Calculated properties

- Rh53Gd25 (R3), neutral vacant rhodium site: DFT (r2SCAN) vacancy-induced change in total magnetic moment 0.85 μB
- Ni4MgO5 (P63/mmc), neutral vacant nickel site: r2SCAN+U vacancy-induced change in total magnetic moment 0.00 μB
- Ir2CoTc5 (Amm2), neutral vacant cobalt site: DFT (r2SCAN) vacancy-induced change in total magnetic moment 0.70 μB
- CdY2Se4 (Cmc21), neutral vacant selenium site: r2SCAN+rVV10 vacancy-induced change in total magnetic moment 0.00 μB